DFT results

compound	symmetry	case	theory	remark	surface energy per unit area [J/m^2]
hexagonal tungsten dinitride	P6$_4$22, #181	(10$\bar{1}$0) surface	DFT-r2SCAN	-	1.3
triclinic Ag$_{16}$Ge$_7$O$_{20}$(CO$_4$)	P1, #1	(001) surface	DFT-r2SCAN	-	0.7
wurtzite-stannite Cu$_2$MgSiSe$_4$	-	(010) surface	r2SCAN+rVV10	-	0.3
tetragonal Ca$_3$SnTe$_4$	P4/mmm, #123	(110) surface	DFT-r2SCAN	-	0.3
cubic Ca$_4$Sb$_2$Te	Fd$\bar{3}$m, #227	(210) surface	r2SCAN+rVV10	-	0.7
cubic Zr$_3$WN$_6$	Ia$\bar{3}$, #206	(332) surface	DFT-r2SCAN	-	1.3
triclinic Ag$_8$Cd$_{15}$Ga$_8$GeS$_{32}$	P1, #1	(11$\bar{1}$) surface	DFT-r2SCAN	-	0.4
Nb3Ga2	P4/mbm	(101) surface	DFT-r2SCAN	-	2.5
tetragonal yttrium tetraboride	P4/mbm, #127	(221) surface	r2SCAN+rVV10	-	2.2
MgZn3Te4	P-43m	(100) surface	r2SCAN+rVV10	-	0.5
rhombohedral Pr$_2$Co$_{14}$Al$_3$	R$\bar{3}$m, #166	(01$\bar{1}$2) surface	DFT-r2SCAN	-	1.8
HgAlI4	P-1	(012) surface	r2SCAN+rVV10	perhaps lowered by a distortion	0.1